GaN (gallium nitride), As$_{Ga}$ center, charge +1, spin 1/2, about C3v symmetry, nucleus: N with 4 Ga at 1.93 to 1.95 Å, 3.05 Å from the atom with the most spin, mean of 3 alike | PBEsol on HSE06 geometries (remark: this charge is never the stable one) | a$_{iso}$(¹⁴N): 6.22 MHz | axial part b of the ¹⁴N hyperfine interaction (A∥ = a$_{iso}$ + 2b): 0.57 MHz | ¹⁴N quadrupole coupling constant e²qQ/h: -0.14 MHz | spin-up minus spin-down electron count in the atom's Voronoi cell: 0.013 electrons
β-Si$_{3}$N$_{4}$ (P6$_{3}$/m), Ta$_{i}$ center, charge +2, spin 3/2, about S6 symmetry, nucleus: N with 3 Si at 1.77 to 1.79 Å and 1 Ta at 2.37 Å, 2.37 Å from the atom with the most spin, mean of 6 alike | r²SCAN on HSE06 geometries (remark: in a test radical the isotropic part was over 25% off the all-electron value) | a$_{iso}$(¹⁴N): 0.24 MHz | axial part b of the ¹⁴N hyperfine interaction (A∥ = a$_{iso}$ + 2b): -0.17 MHz